(110)-oriented cubic InNiSb surface (F-43m, #216), 10.9-Å-thick slab by HSE06 hybrid DFT => D(E) averaged from about 0.2 eV below to about 0.2 eV above EF 0.243 states/eV per atom
Pb4Sn4Se5STe2 (Fmm2) by PET-OMat-S (machine-learned potential) => highest Γ-point phonon frequency of the simulation cell 148.7 cm-1, enthalpy of mixing ΔH_mix from the Pmm2 end members Pb2Sn2S3Te and Pb2Sn2Se3Te -1.749 meV per atom
(100)-oriented orthorhombic Mg2ZnS2Se surface (Cmc21, #36), 11.9-Å-thick slab by TM (remark: doubtful: it includes the strain energy of another functional's geometry) => surface energy σ 0.65 J/m^2
monoclinic Cu2HfS2Se (C2/m, #12) by HSE06 hybrid DFT => cell volume per atom 20.3 Å³/atom
cubic BaSi2 (P4332, #212), neutral Si interstitial (Si_i), 24-atom supercell, Si-rich conditions by DFT-LDA (remark: doubtful: it includes the strain energy of another functional's geometry) => formation energy 1.80 eV
(110)-oriented monoclinic Ca2Pd2In3 surface (C2/m, #12), 8.0-Å-thick slab by DFT (PBEsol) => surface energy σ 1.08 J/m^2
Sr3NbTi2O9 (P-3m1), N substituting for O (next to 2 Ti), 1 in 27 by HSE06 hybrid DFT => substitutional energy 2.96 eV
PdRh2Se4 (I41/amd), neutral Rh vacancy, 28-atom cell, from the pure elements by DFT (PBEsol) => formation energy 2.20 eV
(100)-oriented tetragonal UIr2Si2 surface (P4/nmm, #129), 4.1-Å-thick slab by HSE06 hybrid DFT (remark: not the ground state) => net spin moment 0.44 Bohr magnetons per atom
(110)-oriented tetragonal Nb3Cu2 surface (I4/mmm, #139), 4.6-Å-thick slab by DFT (PBEsol) => vacuum work function 4.57 eV
orthorhombic Au6InSn3 (Cmc21, #36), neutral Sn vacancy (VSn) (5-fold site), 40-atom host supercell by DFT-LDA => D(E) averaged from about 0.4 eV below to about 0.4 eV above EF 0.360 states/eV per atom
orthorhombic Co2WSi2 (Fmmm, #69) by DFT-LDA => theoretical energy band gap 0.00 eV